Simulation summary

Task: estimate the HSE06+D3 result for rhombohedral Po2Bi2S [R-3m].
Answer: cell parameter a 4.303 angstrom, unit cell dimension c 30.30 angstrom, theoretical density 8.899 g/cc, mean nearest-neighbour (NN) spacing 3.040 angstrom and average layer-to-layer distance 10.10 angstrom

Task: estimate the r2SCAN+D3(BJ)-ATM result for the (100) surface of AlB2N2P [I-4m2] (4.5 Å film).
Answer: E_surf 1.98 J/m²

Task: estimate the rMS-RPBEl result for Zr4GeC2S [P-6m2] (remark: doubtful: it includes the strain energy of another functional's geometry).
Answer: heat of formation -1.14 eV atom⁻¹

Q: What does HSE06 give for Fe-site Co in monoclinic sodium ferrite [Pc] (substitution level 1/8)?
A: The calculated largest gap near EF is 3.106 eV, the calculated HOMO-LUMO gap is 3.106 eV, the total spin magnetic moment of the cell is 1 μ_B and the largest atomic spin magnetic moment is 3.886 μ_B.